First-principles data

Pb2NiPaS5 (Cmc21) | r2SCAN shifted to the HSE06 gap | refractive index n (λ → ∞) 2.97 | high-frequency dielectric constant 8.83 | optical constant n at 589 nm 3.40 | birefringence Δn at long wavelengths 0.314 | birefringence at 589 nm 0.557 | photon energy hν at the 1 per micron onset of direct absorption 1.72 eV
Ca<sub>2</sub>MnF<sub>6</sub> (P4<sub>2</sub>/mnm) | r2SCAN+U | shortest Mn–F bond length 2.13 Å | shortest Ca–F bond length 2.24 Å
CsAgCl3 (I4/mmm) | r2SCAN+rVV10 | 5p-projected electron count per Cs site in the occupied bands 6.0 | normalized first moment of the occupied Cs 5p projected density of states about E<sub>F</sub> -6.73 eV | 4d-projected electron count per Ag site in the occupied bands 9.5 | normalized first moment of the occupied Ag 4d projected density of states about E<sub>F</sub> -3.65 eV | 3p-projected electron count per Cl site in the occupied bands 5.6 | normalized first moment of the occupied Cl 3p projected density of states about E<sub>F</sub> -2.34 eV
CuPtTe<sub>4</sub> (P2/m) | r2SCAN+rVV10 | ΔH<sub>f</sub> -0.22 eV per atom
BaSr5Pt3 (P2/m) | r²SCAN | atomic volume 38.6 Å³/atom
Sr2P2Se6 (R-3) | r2SCAN+rVV10 | DOS effective mass m<sub>d</sub>* of the conduction band 1.4 m0 | effective conduction band density of states (300 K) 4.1e+19 cm⁻³ | spacing of the two lowest CBs 0.16 eV | m<sub>h</sub>* 1.0 m0 | valence band DOS mass 2.2 m0 | N<sub>v</sub> at 300 K 8.5e+19 cm⁻³
Sc<sub>4</sub>PtAgAu<sub>2</sub> (R-3m) | r²SCAN | Fermi-level DOS including spin-orbit effects 0.66 per eV per atom
LiScGa2Cl6 (P21/c) | r2SCAN with spin–orbit coupling | hole-band spin splitting 0.00 meV | spin-splitting parameter α of the valence band 0.00 eV Å | energy separation of the spin-split conduction bands 0.00 meV | spin-splitting parameter α of the conduction band 0.00 eV Å
La<sub>2</sub>Ni<sub>3</sub>IrSi<sub>4</sub> (P-4m2) | r²SCAN | Fermi-level DOS projected onto La 5d orbitals (per eV per La atom) 0.67 | Fermi-level DOS projected onto La 4f orbitals (per eV per La atom) 0.077 | Fermi-level DOS projected onto Ni 3d orbitals (per eV per Ni atom) 0.35 | Fermi-level DOS projected onto Ir 5d orbitals (per eV per Ir atom) 0.48 | Fermi-level DOS projected onto Si 3p orbitals (per eV per Si atom) 0.31
CuMgPu2O8 (Cmmm) | r²SCAN | effective mass of electrons 1.60 m0
CsRbGa2Cl8 (R-3) | r2SCAN+rVV10 | 4p-projected electron count per Ga site in the occupied bands 1.5 | 3p-projected electron count per Cl site in the occupied bands 5.5 | Cl 3p-band center vs. VBM (occupied states) -0.98 eV
SrPbMo<sub>2</sub>O<sub>8</sub> (I-4m2) | r²SCAN | electron effective mass in the ab plane 2.3 m0 | c-axis electron effective mass 1.6 m0